compound & space group & case & method & remark & surface energy γ [J m⁻²] \\
\hline
Ti$_{2}$Si(111) slab & I4/mcm & - & DFT-r2SCAN & - & 2.45 \\
Ba$_{3}$MgRu$_{2}$O$_{9}$(10$\bar{1}$4) slab & P6$_{3}$/mmc & - & DFT-r2SCAN & - & 1.17 \\
ThCu$_{2}$Ge$_{2}$(112) slab & I4/mmm & - & DFT-r2SCAN & - & 1.25 \\
BiGaO3 & R3m & (11-23) surface & DFT-r2SCAN & - & 1.00 \\
NiRh3 & Pm-3m & (111) surface, no spin & DFT-r2SCAN & - & 2.12 \\
Zr$_{8}$O$_{2}$N$_{3}$(01$\bar{1}$2) slab & R$\bar{3}$m & - & DFT-r2SCAN & - & 1.50 \\
AgZnInTe3 & C2221 & (130) surface & DFT-r2SCAN & - & 0.29 \\
rock-salt GaN & Fm-3m & (210) surface & DFT-r2SCAN & - & 1.36 \\
ordered W$_{0.875}$Mo$_{0.125}$(13$\bar{4}$1) slab & R$\bar{3}$m & - & DFT-r2SCAN & - & 3.81 \\
Y24Al7WO48 & P1 & (11-1) surface & DFT-r2SCAN & - & 1.10 \\
Er3Zn7Ga4 & C2/m & (20-1) surface & DFT-r2SCAN & - & 1.27 \\
ScRh2Tl & Fm-3m & (111) surface & DFT-r2SCAN & - & 1.75 \\
CaPt$_{4}$Si$_{2}$(111) slab & P4$_{2}$/mnm & - & DFT-r2SCAN & - & 1.45 \\
beta-K$_{2}$CrO$_{4}$(013) slab & - & non-spin-polarized & r²SCAN+rVV10 & - & 0.43 \\
Ni$_{4}$Ir(231) slab & I4/m & - & DFT-r2SCAN & - & 2.37 \\
Hf$_{3}$As(11$\bar{2}$) slab & C2/c & - & DFT-r2SCAN & - & 1.94 \\
BiGe$_{3}$Te$_{6}$(101) slab & P$\bar{1}$ & - & r²SCAN+rVV10 & perhaps lowered by a distortion & 0.31 \\
AgP$_{15}$(1$\bar{1}$0) slab & P$\bar{1}$ & - & r²SCAN+rVV10 & - & 0.24 \\
CrGe(100) slab & P2$_{1}$3 & - & DFT-r2SCAN & - & 1.15 \\
Ag$_{2}$NiF$_{4}$(101) slab & Pbam & - & DFT-r2SCAN & - & 0.57 \\
V6GeSi & Pm-3 & (111) surface & DFT-r2SCAN & - & 2.48 \\
Y5Mo2O12 & C2 & (11-1) surface & r²SCAN+U+rVV10 & - & 1.39 \\
BaB$_{4}$Se$_{7}$(011) slab & Pmn2$_{1}$ & - & DFT-r2SCAN & may be polar & 0.44 \\
Fe2Pt3Al & P4/mmm & (102) surface & DFT-r2SCAN & - & 1.87 \\
calcium ferrite-type CaAl2O4 & Pnma & (110) surface & DFT-r2SCAN & - & 1.70 \\
cubic double perovskite Ba$_{2}$MgWO$_{6}$(100) slab & - & - & DFT-PBEsol & - & 1.21 \\
PbS$_{3}$(10$\bar{3}$) slab & P2$_{1}$/m & - & r²SCAN+rVV10 & - & 0.24 \\
AgZn3GaS5 & P1 & (010) surface & DFT-r2SCAN & - & 0.42 \\
Sc$_{3}$GeS$_{2}$(103) slab & Immm & - & r²SCAN+rVV10 & - & 0.89 \\
PtSi$_{2}$(111) slab & Fm$\bar{3}$m & - & DFT-r2SCAN & - & 0.85 \\
AgZr$_{15}$O$_{32}$(111) slab & P1 & - & DFT-r2SCAN & - & 1.29 \\
Sr$_{2}$Ir$_{3}$O$_{8}$(110) slab & C2/m & - & DFT-r2SCAN & - & 0.98 \\